Simulation summary

* underdense amorphous InGaZnO₄ of density 4.75 g/cm³, O atom (bonded to 1 In, 1 Ga and 2 Zn; 3.51 Å from the defect) at interstitial H (charge -1; as a hydroxyl; nearest metals Zn at 2.4 Å, Zn at 2.4 Å, Zn at 2.5 Å, Zn at 2.5 Å and Ga at 2.6 Å): DFT (r2SCAN) (remark: such values missed their lab check; a learned potential made the glass; it may ionize in a larger cell; metals trap two of the electrons, and in HSE06 such forms are almost never as stable as charge +1; the sign means little, as η is near 1) electric quadrupole coupling constant C_Q of the O-17 nucleus 3.31 MHz, quadrupolar asymmetry 0.93